DFT results

When neutral V_Zn (site 2 of 2) in Mg2CdZnS4 (P3m1) (48 atoms per supercell, pure elements as reference) is calculated with r2SCAN meta-GGA (remark: doubtful: it includes the strain energy of another functional's geometry), the formation energy is 4.68 eV.